DFT results

| formula | case | functional | remark | isotropic ¹⁰⁷Ag hyperfine coupling a [MHz] | axial ¹⁰⁷Ag hyperfine coupling b (A∥ = a + 2b) [MHz] |
|---|---|---|---|---|---|
| zinc(II) oxide (ZnO) | complex formed by a missing O atom and an Ag atom occupying a Zn lattice site, charge +2, spin 1/2, about Cs symmetry, nucleus: Ag with 3 O at 2.04 to 2.13 Å, part of the defect and with the most spin | DD-PBE0 on HSE06 geometries | transition-metal guests' couplings missed their lab check; the orbital term is left out, and may be large | 87.1 | 26.9 |